Relaxed structures from a DFT study of As substituting for Si at the coincidence interface of C54 TiSi2(001) with N-terminated TiN(111)

They can include metastable forms and reference structures, such as a clean host or a free molecule. Learned potentials proposed many of the starting structures, and made any amorphous part.

A periodic cell (AsN76Si79Ti97), relaxed in r2SCAN with the first 59 atoms held:
253
Lattice="11.873 4.1324 0 2.3153 12.3972 0 0.3063 0.0938 21.0042" pbc="T T T"
Ti 1.578 0.713 17.341
Ti 7.681 5.336 17.333
Ti 9.275 7.725 17.336
Ti 6.421 7.929 17.324
Ti 3.5 8.15 17.324
Ti 5.175 10.5 17.3
Ti 6.746 12.921 17.267
Ti 6.043 2.951 17.36
Ti 3.167 3.127 17.389
Ti 10.599 5.1 17.385
Ti 4.798 5.538 17.368
Ti 1.856 5.755 17.435
Ti 12.162 7.48 17.368
Ti 10.864 10.109 17.398
Ti 7.993 10.312 17.367
Ti 2.295 10.737 17.427
Ti 12.488 12.507 17.434
Ti 9.603 12.75 17.401
Ti 11.27 15.127 17.386
N 4.554 2.164 18.408
N 10.671 6.753 18.432
N 7.794 7.007 18.414
N 2.052 7.411 18.446
N 1.678 2.338 18.463
N 6.182 4.607 18.523
N 6.521 9.55 18.486
N 5.36 12.186 18.52
N 9.073 4.479 18.644
N 9.327 9.389 18.632
N 3.772 9.729 18.599
N 10.901 11.841 18.568
N 8.017 12.063 18.587
N 9.78 14.42 18.577
N 14.333 16.489 18.624
N 12.162 9.112 18.674
N 12.675 14.261 18.685
N 3.288 4.793 19.037
N 4.884 7.175 19.005
Ti 4.228 11.303 19.947
Si 6.691 12.444 19.869
Si 4.202 8.616 19.964
Ti 9.151 11.1 19.983
Si 9.044 5.598 20.117
Ti 6.818 7.095 20.14
Ti 11.35 15.359 20.13
Si 1.913 1.937 20.195
Ti 4.386 2.995 20.168
Si 6.701 4.378 20.225
Si 4.327 5.831 20.167
Ti 11.506 7.205 20.189
Si 9.211 8.439 20.199
Si 6.61 9.917 20.213
Si 9.079 14.273 20.209
Si 11.72 4.642 20.271
Ti 1.909 7.104 20.342
Si 11.635 9.757 20.302
Si 11.436 12.152 20.262
Si 13.279 13.705 20.264
Si 2.072 4.324 20.4
Ti 2.794 9.044 1.196
Ti 7.592 9.044 1.246
Si 7.563 11.794 1.208
Ti 5.244 13.231 1.176
Ti 9.983 4.927 1.289
Ti 5.232 4.965 1.297
Si 5.195 7.7 1.288
Si 5.209 10.551 1.265
Si 2.758 11.756 1.275
Ti 9.939 13.179 1.272
Si 12.348 14.647 1.348
Si 0.559 2.247 1.418
Si 5.28 2.23 1.39
Si 7.556 3.525 1.37
Si 2.889 3.568 1.396
Si 2.929 6.309 1.363
Si 7.693 6.341 1.363
Si 9.95 7.639 1.389
Si 9.984 10.412 1.35
Ti 12.401 9.068 1.468
Si 12.28 11.742 1.523
Si 7.673 10.47 3.348
Si 2.924 2.179 3.446
Si 5.291 6.367 3.422
Si 2.822 7.678 3.444
Ti 5.243 9.092 3.389
Si 2.897 10.446 3.417
Si 5.166 11.829 3.363
Ti 7.602 13.171 3.435
Ti 0.524 0.775 3.452
Si 5.208 3.529 3.505
Si 9.949 3.538 3.49
Ti 2.888 4.933 3.513
Ti 7.635 4.926 3.507
Si 10.06 6.33 3.478
Si 7.633 7.66 3.458
Ti 10.049 9.04 3.515
Si 9.997 11.769 3.49
Ti 12.354 13.216 3.531
Si 9.988 14.594 3.497
Si 12.379 7.634 3.557
Si 12.448 10.468 3.602
Si 6.481 8.424 5.518
Si 4.021 9.739 5.531
Si 8.782 9.794 5.518
Ti 6.44 11.147 5.462
Si 4.091 12.505 5.544
Si 6.293 13.722 5.522
Si 8.868 4.235 5.639
Si 4.166 4.387 5.621
Si 11.136 5.43 5.552
Si 6.363 5.642 5.566
Ti 4.111 7.053 5.599
Si 1.823 8.442 5.63
Si 8.835 12.536 5.596
Ti 13.535 15.217 5.619
Ti 1.714 2.814 5.683
Ti 6.415 2.874 5.704
Si 1.774 5.576 5.708
Ti 8.85 6.968 5.661
Si 11.297 8.442 5.66
Si 11.11 13.851 5.686
Ti 11.217 11.064 5.777
Si 4.225 2.745 7.503
Si 11.067 6.808 7.504
Si 8.398 8.547 7.562
Si 6.333 9.808 7.551
Ti 4.024 11.171 7.645
Si 11.255 4.148 7.731
Ti 6.381 7.037 7.702
Ti 8.753 11.047 7.72
Si 13.061 11.403 7.719
Si 8.747 5.551 7.846
Si 3.491 6.13 7.837
Si 4.31 8.567 7.845
Si 6.403 12.23 7.814
Si 10.951 12.572 7.832
Si 8.706 13.731 7.811
Ti 11.082 15.257 7.828
Si 1.878 4.046 7.881
As 6.557 4.435 7.937
Si 13.426 14.016 7.911
Si 2.082 1.389 8.02
Si 11.359 9.618 8.041
Si 9.556 9.292 9.516
Si 8.138 7.083 9.55
Si 3.289 9.751 9.567
Si 5.757 8.194 9.845
Si 7.396 10.85 9.829
Ti 10.474 5.138 9.935
Ti 1.852 5.808 9.853
Ti 12.086 7.605 9.914
Si 3.893 12.277 9.938
Ti 6.048 2.928 9.989
Ti 3.131 3.07 9.959
Ti 4.915 5.552 9.97
Ti 12.494 12.614 9.989
Ti 9.622 12.675 10.001
Si 11.301 15.172 10.273
N 6.533 9.556 10.777
N 12.013 4.211 11.009
N 3.31 4.854 11.009
N 4.554 2.216 11.093
N 1.652 2.497 11.144
N 10.694 6.759 11.114
N 4.982 7.238 11.117
N 1.964 7.446 11.104
N 12.3 9.169 11.139
N 8.073 11.913 11.101
N 9.803 14.418 11.142
N 9.104 4.309 11.199
N 6.191 4.588 11.151
N 7.837 6.99 11.241
N 9.409 9.385 11.236
N 10.996 11.831 11.158
N 5.132 12.206 11.177
N 12.526 14.23 11.213
N 3.583 9.795 11.27
Ti 3.059 1.512 12.297
Ti 12.127 5.865 12.344
Ti 9.245 6.041 12.338
Ti 3.342 6.523 12.269
Ti 10.823 8.416 12.329
Ti 12.319 10.826 12.313
Ti 6.551 11.323 12.332
Ti 8.179 13.665 12.316
Ti 7.509 3.695 12.397
Ti 4.642 3.924 12.384
Ti 1.855 4.149 12.358
Ti 6.328 6.224 12.376
Ti 7.919 8.658 12.366
Ti 4.974 8.872 12.4
Ti 2.087 9.057 12.369
Ti 9.534 11.051 12.372
Ti 3.704 11.479 12.431
Ti 11.072 13.442 12.486
Ti 12.816 15.816 12.455
N 1.559 0.77 13.631
N 6.039 2.937 13.61
N 3.163 3.16 13.624
N 10.592 5.113 13.615
N 7.699 5.321 13.629
N 4.773 5.56 13.605
N 1.897 5.788 13.618
N 12.189 7.522 13.612
N 9.292 7.716 13.604
N 6.4 7.93 13.59
N 3.501 8.14 13.607
N 10.887 10.102 13.639
N 7.993 10.324 13.579
N 5.123 10.534 13.603
N 12.485 12.489 13.648
N 9.591 12.72 13.637
N 6.723 12.943 13.592
N 2.248 10.728 13.668
N 11.262 15.123 13.669
Ti 4.549 2.229 14.842
Ti 7.761 6.985 14.841
Ti 4.909 7.193 14.836
Ti 8.133 11.965 14.827
Ti 5.232 12.193 14.829
Ti 1.667 2.442 14.874
Ti 11.919 4.161 14.915
Ti 9.067 4.382 14.878
Ti 6.168 4.593 14.913
Ti 3.298 4.83 14.892
Ti 10.663 6.767 14.871
Ti 2.02 7.406 14.916
Ti 12.278 9.17 14.884
Ti 9.39 9.391 14.859
Ti 6.506 9.588 14.851
Ti 3.626 9.826 14.865
Ti 11.008 11.777 14.935
Ti 12.644 14.165 14.914
Ti 9.757 14.391 14.885
N 6.636 11.253 16.049
N 3.055 1.491 16.076
N 7.568 3.651 16.122
N 4.66 3.881 16.124
N 1.794 4.103 16.134
N 12.064 5.825 16.114
N 9.18 6.049 16.118
N 6.267 6.253 16.113
N 3.397 6.47 16.145
N 10.782 8.459 16.11
N 7.886 8.654 16.08
N 5.016 8.845 16.073
N 9.493 11.058 16.146
N 3.764 11.463 16.126
N 8.252 13.671 16.079
N 2.13 9.078 16.153
N 12.39 10.831 16.166
N 11.124 13.453 16.157
N 12.766 15.823 16.156

A periodic cell (N76Si80Ti97), relaxed in r2SCAN with the first 59 atoms held:
253
Lattice="11.873 4.1324 0 2.3153 12.3972 0 0.3063 0.0938 21.0042" pbc="T T T"
Ti 1.578 0.713 17.341
Ti 7.681 5.336 17.333
Ti 9.275 7.725 17.336
Ti 6.421 7.929 17.324
Ti 3.5 8.15 17.324
Ti 5.175 10.5 17.3
Ti 6.746 12.921 17.267
Ti 6.043 2.951 17.36
Ti 3.167 3.127 17.389
Ti 10.599 5.1 17.385
Ti 4.798 5.538 17.368
Ti 1.856 5.755 17.435
Ti 12.162 7.48 17.368
Ti 10.864 10.109 17.398
Ti 7.993 10.312 17.367
Ti 2.295 10.737 17.427
Ti 12.488 12.507 17.434
Ti 9.603 12.75 17.401
Ti 11.27 15.127 17.386
N 4.554 2.164 18.408
N 10.671 6.753 18.432
N 7.794 7.007 18.414
N 2.052 7.411 18.446
N 1.678 2.338 18.463
N 6.182 4.607 18.523
N 6.521 9.55 18.486
N 5.36 12.186 18.52
N 9.073 4.479 18.644
N 9.327 9.389 18.632
N 3.772 9.729 18.599
N 10.901 11.841 18.568
N 8.017 12.063 18.587
N 9.78 14.42 18.577
N 14.333 16.489 18.624
N 12.162 9.112 18.674
N 12.675 14.261 18.685
N 3.288 4.793 19.037
N 4.884 7.175 19.005
Ti 4.228 11.303 19.947
Si 6.691 12.444 19.869
Si 4.202 8.616 19.964
Ti 9.151 11.1 19.983
Si 9.044 5.598 20.117
Ti 6.818 7.095 20.14
Ti 11.35 15.359 20.13
Si 1.913 1.937 20.195
Ti 4.386 2.995 20.168
Si 6.701 4.378 20.225
Si 4.327 5.831 20.167
Ti 11.506 7.205 20.189
Si 9.211 8.439 20.199
Si 6.61 9.917 20.213
Si 9.079 14.273 20.209
Si 11.72 4.642 20.271
Ti 1.909 7.104 20.342
Si 11.635 9.757 20.302
Si 11.436 12.152 20.262
Si 13.279 13.705 20.264
Si 2.072 4.324 20.4
Ti 2.79 9.046 1.198
Ti 7.587 9.045 1.248
Si 7.556 11.8 1.218
Ti 5.238 13.231 1.174
Ti 9.977 4.927 1.289
Ti 5.227 4.967 1.3
Si 5.192 7.691 1.299
Si 5.206 10.553 1.269
Si 2.754 11.758 1.277
Ti 9.934 13.179 1.273
Si 12.343 14.65 1.349
Si 0.554 2.244 1.415
Si 5.275 2.23 1.4
Si 7.55 3.524 1.372
Si 2.883 3.566 1.398
Si 2.925 6.31 1.364
Si 7.686 6.339 1.363
Si 9.944 7.637 1.389
Si 9.978 10.416 1.351
Ti 12.395 9.071 1.462
Si 12.276 11.746 1.518
Si 2.808 7.68 3.442
Ti 5.228 9.088 3.394
Si 2.889 10.453 3.42
Si 7.651 10.469 3.355
Si 5.158 11.836 3.368
Ti 0.511 0.779 3.457
Si 2.917 2.178 3.453
Si 5.18 3.537 3.509
Si 9.926 3.543 3.494
Ti 2.866 4.94 3.51
Ti 7.61 4.929 3.511
Si 10.036 6.327 3.482
Si 5.288 6.358 3.45
Si 12.35 7.641 3.538
Si 7.615 7.654 3.455
Ti 10.026 9.042 3.51
Si 9.98 11.772 3.491
Ti 7.575 13.181 3.461
Ti 12.339 13.221 3.524
Si 9.97 14.592 3.497
Si 12.423 10.473 3.594
Si 6.467 8.401 5.514
Si 4.015 9.75 5.538
Si 8.766 9.787 5.523
Ti 6.436 11.174 5.472
Si 3.963 1.432 5.605
Ti 1.655 2.819 5.649
Si 8.817 4.233 5.647
Si 11.12 5.434 5.559
Si 6.337 5.567 5.632
Ti 4.077 7.049 5.604
Si 1.821 8.481 5.612
Si 4.087 12.518 5.55
Si 8.824 12.534 5.601
Ti 13.519 15.223 5.616
Ti 6.382 2.858 5.698
Si 4.065 4.31 5.673
Si 1.697 5.536 5.678
Ti 8.832 6.967 5.665
Si 11.267 8.44 5.66
Si 11.103 13.846 5.684
Ti 11.192 11.064 5.767
Si 11.023 6.813 7.506
Si 6.326 9.787 7.532
Si 8.4 8.537 7.578
Si 4.545 2.886 7.726
Si 11.251 4.151 7.73
Ti 6.368 7.032 7.703
Ti 8.769 11.047 7.716
Ti 4.021 11.185 7.655
Si 13.145 11.375 7.656
Si 3.59 6.04 7.824
Si 4.296 8.565 7.849
Si 10.999 12.547 7.833
Si 8.799 13.772 7.818
Ti 11.099 15.252 7.83
Si 2.257 1.445 7.945
Si 1.953 3.997 7.857
Si 6.56 4.419 7.885
Si 8.7 5.519 7.859
Si 6.424 12.191 7.856
Si 13.433 14.021 7.902
Si 11.368 9.632 8.044
Si 9.553 9.312 9.512
Si 8.124 7.06 9.55
Si 3.284 9.758 9.567
Ti 1.878 5.794 9.84
Si 5.76 8.204 9.845
Si 7.395 10.866 9.825
Ti 10.478 5.133 9.936
Ti 12.104 7.601 9.912
Si 3.898 12.306 9.925
Ti 6.078 2.925 9.999
Ti 3.16 3.058 9.965
Ti 4.944 5.547 9.975
Ti 12.523 12.609 9.972
Ti 9.649 12.661 10.001
Si 11.31 15.165 10.273
N 6.539 9.563 10.773
N 12.018 4.213 11.01
N 3.327 4.847 11.008
N 4.57 2.217 11.114
N 1.66 2.488 11.136
N 10.704 6.758 11.108
N 4.994 7.239 11.116
N 1.982 7.436 11.097
N 12.315 9.163 11.128
N 8.087 11.914 11.1
N 9.113 4.304 11.201
N 6.208 4.584 11.155
N 7.844 6.988 11.243
N 9.415 9.381 11.232
N 11.016 11.825 11.156
N 5.137 12.214 11.173
N 12.539 14.223 11.211
N 9.823 14.405 11.15
N 3.593 9.795 11.269
Ti 3.066 1.508 12.302
Ti 12.133 5.865 12.343
Ti 9.254 6.039 12.336
Ti 3.352 6.519 12.266
Ti 10.832 8.413 12.323
Ti 12.331 10.818 12.306
Ti 6.558 11.322 12.331
Ti 8.192 13.661 12.319
Ti 7.522 3.692 12.402
Ti 4.654 3.923 12.389
Ti 1.866 4.145 12.354
Ti 6.336 6.224 12.381
Ti 7.926 8.657 12.363
Ti 4.981 8.87 12.399
Ti 2.097 9.05 12.364
Ti 9.543 11.046 12.375
Ti 3.711 11.479 12.422
Ti 11.085 13.434 12.483
Ti 12.825 15.812 12.455
N 1.565 0.768 13.63
N 6.048 2.934 13.613
N 3.17 3.159 13.624
N 10.598 5.111 13.614
N 7.707 5.319 13.63
N 4.781 5.559 13.608
N 1.905 5.784 13.615
N 12.195 7.52 13.609
N 9.299 7.716 13.601
N 6.406 7.93 13.591
N 3.508 8.138 13.605
N 10.896 10.098 13.636
N 7.999 10.323 13.576
N 5.128 10.534 13.601
N 12.495 12.484 13.647
N 9.6 12.716 13.638
N 6.73 12.941 13.593
N 2.255 10.725 13.665
N 11.27 15.118 13.67
Ti 4.554 2.227 14.841
Ti 7.766 6.983 14.84
Ti 4.914 7.192 14.837
Ti 6.513 9.588 14.849
Ti 8.138 11.964 14.828
Ti 5.237 12.192 14.828
Ti 1.67 2.441 14.874
Ti 11.924 4.161 14.914
Ti 9.073 4.381 14.879
Ti 6.173 4.592 14.915
Ti 3.303 4.829 14.891
Ti 10.668 6.765 14.869
Ti 2.026 7.404 14.914
Ti 12.283 9.168 14.88
Ti 9.396 9.391 14.857
Ti 3.631 9.826 14.864
Ti 11.014 11.774 14.934
Ti 12.65 14.163 14.915
Ti 9.764 14.388 14.886
N 6.639 11.252 16.049
N 3.057 1.491 16.076
N 7.571 3.65 16.122
N 4.663 3.88 16.125
N 1.796 4.103 16.133
N 12.066 5.824 16.113
N 9.183 6.048 16.118
N 6.27 6.253 16.112
N 3.4 6.469 16.146
N 10.785 8.458 16.109
N 7.889 8.653 16.079
N 5.02 8.845 16.073
N 9.496 11.057 16.145
N 3.767 11.462 16.126
N 8.255 13.671 16.079
N 2.133 9.076 16.152
N 12.394 10.829 16.166
N 11.127 13.451 16.157
N 12.769 15.822 16.155

A periodic cell (AsN76Si79Ti97), relaxed in r2SCAN with the first 59 atoms held:
253
Lattice="11.873 4.1324 0 2.3153 12.3972 0 0.3063 0.0938 21.0042" pbc="T T T"
Ti 1.578 0.713 17.341
Ti 7.681 5.336 17.333
Ti 9.275 7.725 17.336
Ti 6.421 7.929 17.324
Ti 3.5 8.15 17.324
Ti 5.175 10.5 17.3
Ti 6.746 12.921 17.267
Ti 6.043 2.951 17.36
Ti 3.167 3.127 17.389
Ti 10.599 5.1 17.385
Ti 4.798 5.538 17.368
Ti 1.856 5.755 17.435
Ti 12.162 7.48 17.368
Ti 10.864 10.109 17.398
Ti 7.993 10.312 17.367
Ti 2.295 10.737 17.427
Ti 12.488 12.507 17.434
Ti 9.603 12.75 17.401
Ti 11.27 15.127 17.386
N 4.554 2.164 18.408
N 10.671 6.753 18.432
N 7.794 7.007 18.414
N 2.052 7.411 18.446
N 1.678 2.338 18.463
N 6.182 4.607 18.523
N 6.521 9.55 18.486
N 5.36 12.186 18.52
N 9.073 4.479 18.644
N 9.327 9.389 18.632
N 3.772 9.729 18.599
N 10.901 11.841 18.568
N 8.017 12.063 18.587
N 9.78 14.42 18.577
N 14.333 16.489 18.624
N 12.162 9.112 18.674
N 12.675 14.261 18.685
N 3.288 4.793 19.037
N 4.884 7.175 19.005
Ti 4.228 11.303 19.947
Si 6.691 12.444 19.869
Si 4.202 8.616 19.964
Ti 9.151 11.1 19.983
Si 9.044 5.598 20.117
Ti 6.818 7.095 20.14
Ti 11.35 15.359 20.13
Si 1.913 1.937 20.195
Ti 4.386 2.995 20.168
Si 6.701 4.378 20.225
Si 4.327 5.831 20.167
Ti 11.506 7.205 20.189
Si 9.211 8.439 20.199
Si 6.61 9.917 20.213
Si 9.079 14.273 20.209
Si 11.72 4.642 20.271
Ti 1.909 7.104 20.342
Si 11.635 9.757 20.302
Si 11.436 12.152 20.262
Si 13.279 13.705 20.264
Si 2.072 4.324 20.4
Ti 2.785 9.044 1.194
Si 7.546 11.785 1.207
Ti 5.231 13.224 1.173
Ti 9.968 4.93 1.278
Ti 5.221 4.976 1.296
Si 5.185 7.696 1.306
Ti 7.58 9.047 1.262
Si 9.975 10.412 1.35
Si 5.194 10.536 1.27
Si 2.744 11.751 1.267
Ti 9.925 13.177 1.27
Si 12.335 14.656 1.341
Si 5.264 2.239 1.389
Si 0.54 2.259 1.404
Si 7.543 3.524 1.365
Si 2.89 3.589 1.385
Si 2.92 6.312 1.362
Si 7.676 6.348 1.371
Si 9.936 7.647 1.382
Ti 12.391 9.075 1.457
Si 12.266 11.749 1.507
Ti 0.469 0.781 3.421
Si 2.804 2.177 3.381
Si 2.791 7.679 3.438
Ti 5.212 9.091 3.423
Si 2.881 10.454 3.403
Si 7.62 10.475 3.393
Si 5.203 11.837 3.369
Ti 7.568 13.173 3.42
Si 5.163 3.557 3.485
Si 9.884 3.555 3.478
Ti 2.841 4.948 3.512
Ti 7.573 4.926 3.504
Si 9.98 6.335 3.465
Si 5.255 6.365 3.459
Si 7.576 7.664 3.485
Si 12.302 7.651 3.539
Ti 9.987 9.047 3.508
Si 9.942 11.772 3.483
Ti 12.309 13.234 3.506
Si 9.948 14.594 3.491
Si 12.397 10.482 3.58
Si 4.052 1.736 5.353
Si 3.988 12.39 5.408
Si 11.06 5.46 5.505
Si 8.758 9.819 5.535
Si 8.777 4.239 5.644
Si 1.601 5.487 5.646
Si 6.295 5.565 5.618
Ti 4.033 7.086 5.626
Si 6.42 8.375 5.56
Si 1.807 8.549 5.562
Si 3.998 9.759 5.567
Ti 6.4 11.18 5.562
Si 8.78 12.523 5.619
Ti 13.495 15.24 5.575
Ti 1.608 2.824 5.656
Ti 6.361 2.884 5.712
Si 4.001 4.288 5.72
Ti 8.807 6.98 5.673
Si 11.224 8.472 5.663
Ti 11.167 11.086 5.729
Si 11.071 13.837 5.673
Si 5.431 13.367 7.268
Si 10.87 6.9 7.455
Si 7.962 8.743 7.485
Si 13.297 11.381 7.531
Si 11.081 4.144 7.657
Ti 6.325 6.96 7.719
Ti 3.924 11.287 7.663
Si 2.245 4.064 7.82
Si 4.579 8.77 7.797
Ti 8.847 11.021 7.773
Si 11.049 12.528 7.82
Si 8.83 13.74 7.824
Ti 11.073 15.232 7.838
Si 4.636 2.903 7.859
Si 6.575 4.405 7.906
Si 8.689 5.524 7.859
Si 3.658 6.197 7.895
Si 13.413 14.044 7.866
Si 11.409 9.788 8.055
As 6.377 11.286 8.141
Si 1.06 1.532 8.275
Si 9.687 8.909 9.412
Si 8.153 7.045 9.538
Si 3.272 9.698 9.53
Ti 1.878 5.793 9.844
Ti 12.104 7.588 9.827
Si 5.859 8.175 9.85
Ti 10.52 5.134 9.929
Ti 6.094 2.915 10.027
Ti 3.172 3.062 10.012
Ti 4.954 5.536 9.988
Si 3.872 12.192 10.021
Ti 12.55 12.608 9.954
Ti 9.69 12.686 10.003
Si 7.959 10.497 10.141
Si 11.326 15.162 10.283
N 6.603 9.505 10.835
N 3.33 4.834 11.019
N 4.582 2.212 11.144
N 12.006 4.175 11.078
N 10.717 6.754 11.095
N 5.01 7.239 11.105
N 1.999 7.432 11.091
N 12.322 9.171 11.13
N 9.307 9.454 11.09
N 1.687 2.484 11.178
N 9.133 4.295 11.209
N 6.22 4.573 11.17
N 7.851 6.962 11.244
N 3.616 9.795 11.243
N 11.042 11.833 11.164
N 8.143 11.918 11.163
N 5.145 12.204 11.205
N 12.56 14.217 11.209
N 9.841 14.402 11.174
Ti 3.079 1.49 12.321
Ti 12.143 5.869 12.342
Ti 9.26 6.029 12.323
Ti 3.366 6.512 12.262
Ti 10.832 8.426 12.287
Ti 12.347 10.824 12.303
Ti 6.571 11.322 12.327
Ti 8.213 13.648 12.333
Ti 7.536 3.688 12.415
Ti 4.663 3.919 12.407
Ti 1.857 4.144 12.354
Ti 6.347 6.214 12.383
Ti 7.919 8.623 12.402
Ti 4.999 8.869 12.382
Ti 2.12 9.048 12.354
Ti 9.59 11.051 12.397
Ti 3.721 11.46 12.473
Ti 11.11 13.432 12.491
Ti 12.836 15.808 12.463
N 1.567 0.769 13.641
N 6.057 2.929 13.623
N 3.171 3.16 13.63
N 10.603 5.108 13.615
N 7.718 5.316 13.636
N 4.786 5.554 13.615
N 1.918 5.782 13.614
N 12.186 7.529 13.592
N 9.315 7.71 13.595
N 6.412 7.92 13.599
N 3.521 8.135 13.6
N 10.91 10.088 13.634
N 8.015 10.315 13.579
N 5.148 10.523 13.605
N 12.512 12.48 13.649
N 9.617 12.714 13.648
N 6.74 12.935 13.601
N 2.26 10.716 13.675
N 11.279 15.113 13.68
Ti 4.56 2.223 14.849
Ti 7.783 6.977 14.841
Ti 4.924 7.19 14.833
Ti 8.143 11.958 14.829
Ti 5.244 12.186 14.836
Ti 1.674 2.441 14.875
Ti 11.932 4.158 14.922
Ti 9.08 4.375 14.885
Ti 6.181 4.59 14.92
Ti 3.309 4.828 14.902
Ti 10.668 6.768 14.86
Ti 2.034 7.401 14.915
Ti 12.283 9.172 14.869
Ti 9.403 9.387 14.862
Ti 6.518 9.585 14.851
Ti 3.64 9.819 14.87
Ti 11.023 11.767 14.935
Ti 12.662 14.156 14.918
Ti 9.772 14.386 14.895
N 3.056 1.491 16.076
N 7.575 3.648 16.125
N 4.667 3.879 16.127
N 1.796 4.103 16.133
N 12.067 5.825 16.113
N 9.189 6.046 16.12
N 6.275 6.252 16.113
N 3.406 6.47 16.146
N 10.79 8.456 16.11
N 7.894 8.651 16.08
N 5.025 8.841 16.076
N 9.5 11.056 16.146
N 6.644 11.249 16.053
N 3.77 11.46 16.129
N 8.258 13.667 16.083
N 2.138 9.074 16.155
N 12.399 10.826 16.168
N 11.133 13.447 16.159
N 12.773 15.819 16.158
